First-principles data

- beta-Y₂Si₂O₇ (C2/m, no. 12): r2SCAN, with the LDA for the positron positron bulk lifetime τb 186 ps
- ordered Hg₀.₂Cd₀.₈S (R3m, no. 160): DFT-r2SCAN B0 60 GPa
- alpha-Ta2C (P-3m1), (01-11) surface: RPBE hydrogen adsorption energy calculated with the RPBE functional -1.24 eV
- NiCo₇Si₁₆(111) slab (Fm3̄m, no. 225): DFT-r2SCAN (remark: on the second side of (111), O next to Si, H to Co) activation barrier Ea for H₂O(ads) dissociation calculated with the r2SCAN functional 0.33 eV, r2SCAN activation energy for H₂O dissociation from the gas phase 0.05 eV, transition-state (TS) energy for H₂O splitting at the r2SCAN level 0.05 eV
- spinel Al₅MgO₇N(011̄5) slab (R3m, no. 160): DFT-r2SCAN (remark: may be polar) E_surf 2.23 J/m²
- Ta4CN (C2/m): DFT-r2SCAN theoretical density 15.30 g/cc, energy above the convex hull of competing phases 46 meV/atom, E_coh 8.15 eV atom⁻¹, total DOS at the Fermi energy 0.38 per eV per atom
- 2H-AgCoO2 (P63/mmc): r2SCAN+rVV10 theoretical density 7.68 g/cc, energy above the convex hull of competing phases -107 meV/atom, E_coh 4.50 eV atom⁻¹
- Zr₅BN₄ (R3̄m, no. 166): DFT-r2SCAN shear modulus μ 151 GPa, modulus of elasticity 374 GPa
- Ca3Pd2 (R-3): DFT-r2SCAN formation energy from the elements -0.62 eV atom⁻¹
- Sr2NiScPO3 (P4/nmm): DFT-r2SCAN formation energy from the elements -2.62 eV atom⁻¹
- AgSb₂F₁₂ (P1̄, no. 2): DFT-HSE06 computed band gap 3.06 eV
- AlGeTe (R3̄m, no. 166): r2SCANh computed band gap 1.37 eV
- Be2SnSiAs4 (I-4), (110) surface: r2SCAN+rVV10 semi-local DFT electron affinity (EA) 4.30 eV, semilocal IP 5.21 eV
- GdNaO₂ (R3̄m, no. 166): DFT-r2SCAN computed band gap 4.59 eV
- Cu5Au4Al (P-1): r2SCAN+rVV10 magnetic moment 0.00 μ_B/atom
- AuCu3-type YIn3 (Pm-3m), (110) surface: DFT (LDA) E_surf 1.04 J/m²